Calculated properties

| Formula | Symmetry | Method | Reflection dip wavelength λ_dip [nm] | Reflectance at the local minimum of the reflection spectrum [%] |
|---|---|---|---|---|
| CoGaGe | No. 62 | r2SCAN meta-GGA | 390 | 40 |
| MgGaTe3 | P21/m | r²SCAN+rVV10 | 440 | 25 |
| V2MoAl | P4/mmm | r2SCAN meta-GGA | 690 | 54 |
| CsEuS2 | No. 166 | r²SCAN+rVV10 | 600 | 12 |
| SrPd3In2 | No. 191 | r2SCAN meta-GGA | 400 | 37 |
| Sr3Ga4Sn2 | No. 12 | r2SCAN meta-GGA | 450 | 43 |
| HfZrFe2 | No. 123 | r2SCAN meta-GGA | 450 | 50 |
| Mg3Pd3Sn | Cmmm | r2SCAN meta-GGA | 440 | 37 |